With AM05, we obtain for GeSi3C3Sn [No. 156] (biaxially strained by +1.5% in the (0001) plane) an electronic density of states near the Fermi level (within about 0.2 eV) of 0.119 states/eV per atom.

Calculations on NbMo [Pm-3m] with MS2 yield a V/N of 16.7 Å³/atom.

With DFT (PBE), we obtain for TiPb2SiO6 [No. 123] (at 2.5 GPa) a V/N of 11.3 Å³/atom.

With PBEsol+D3, we obtain for MgSnO2 [P4mm] (at 2 GPa) an average electron effective mass of 0.44 m_0.

With DFT (PBEsol), we obtain for Bi4O4TeSe [No. 65] (remark: doubtful: the gap is so narrow that the bands may be crossed or inverted) a calculated bandgap of 0.08 eV.

Calculations on SnHfO4 [No. 115] with MACE-MPA-0 (machine-learned potential) yield a V/N of 11.5 Å³/atom.

With GFN1-xTB (tight binding), we obtain for ordered Ge0.125Si0.875C [No. 156] a directionally averaged hole effective mass (harmonic mean) of 1.043 m_0.

With revTPSS, we obtain for InScGaN3 [No. 44] (remark: doubtful: it includes the strain energy of another functional's geometry) a ΔEf of -0.57 eV/atom.

With PET-OMAD-S (machine-learned potential), we obtain for a freestanding sheet of GeS (+2.4% in-plane uniaxial strain perpendicular to the shortest lattice vector) (remark: without LO-TO splitting) an ω_max(Γ) of 333 1/cm.

Calculations on Ni2PdPt [No. 8] (spin-restricted) with DFT (PBEsol) yield a lattice parameter a of 8.830 Å, a unit-cell edge length b of 2.675 Å, a cell parameter along the c axis of 4.411 Å, a density ρ of 13.77 g/cm³ and a mean NN distance of 2.517 Å.

Calculations on GaIn5P2As4 [No. 8] with PET-OMAD-S+D3(BJ) (machine-learned potential) (remark: without LO-TO splitting) yield an ω_max(Γ) of 335 1/cm.

Calculations on AlZr2C MAX phase [No. 194] (biaxially strained by -3% in the (0001) plane) with r2SCAN meta-GGA yield an out-of-plane strain ε⊥ for the (0001) orientation of 1.715 %.

Calculations on InAuRb2I6 [No. 225] with DFT-LDA yield a ΔEf of -1.18 eV/atom.

Calculations on Pd3Ag5 [No. 139] with PET-OMat-S (machine-learned potential) yield a lowest zone-center optical phonon frequency (negative if imaginary) of 72.33 1/cm.

With SevenNet-l3i5+D3(BJ) (machine-learned potential), we obtain for SnPbBa2F8 [No. 99] an incompressibility of 25 GPa.

With GFN1-xTB (tight binding), we obtain for rocksalt GeC (biaxially strained by +3% in the (001) plane) an electronic density of states near the Fermi level (within about 0.2 eV) of 0.502 states/eV per atom, a ⟨vF⟩ of 5.536 10⁵ m/s, a strain-induced change in total energy of 17.61 meV/atom and a mean in-plane normal stress in the tension-positive convention of 8.891 GPa.

Calculations on ZnK4AsP [No. 160] (ε = +3% along [11-20], all other strain components zero) with PBE0@PBE yield a calculated direct band gap of 2.096 eV.

With MACE-MPA-0 (machine-learned potential), we obtain for ordered Hf0.75Zr0.25O2 [No. 38] (uniaxially strained by +3% along [001]) a V/N of 11.7 Å³/atom.

Calculations on MgCd2ZnO4 [P3m1] (-2.4% biaxial strain in the (10-10) plane) with DFT (PBEsol) yield a cell parameter along the c axis of 10.94 Å, a density ρ of 5.727 g/cm³, a mean NN distance of 2.024 Å, a minimum first-shell distance around Mg of 1.951 Å, a maximum distance from Mg to its first-shell neighbors of 2.040 Å and an out-of-plane strain ε⊥ for the (10-10) orientation of 3.193 %.

Calculations on AlB3N4 [Imm2] (at 0.5 GPa) with GFN1-xTB (tight binding) (remark: doubtful: it relaxed to a cell whose proportions differ from the given one's by over 8%) yield a directionally averaged hole effective mass (harmonic mean) of 1.350 m_0.

With DFT (PBE), we obtain for Pd2KAs2 [No. 123] an electronic density of states near the Fermi level (within about 0.2 eV) of 0.627 states/eV per atom, a polycrystalline shear modulus in the Voigt-Reuss-Hill approximation of 19.78 GPa, an E_Hill of 51.13 GPa, a single-crystal elastic constant C11 of 108.0 GPa, a single-crystal elastic constant C12 of 20.78 GPa and a single-crystal elastic constant C13 of 24.81 GPa.

Calculations on CdZn3S2Te2 [P-4m2] (+1.6% biaxial strain in the (001) plane) with r2SCAN meta-GGA yield an average electron effective mass of 0.12 m_0.

With HSE06@PBE, we obtain for AlGaMgO4 [No. 74] (biaxially strained by +3% in the (001) plane) a calculated bandgap of 5.35 eV.

With PBE+U, we obtain for InNiLi2F7 [No. 74] a net spin moment of 0.00 Bohr magnetons per atom.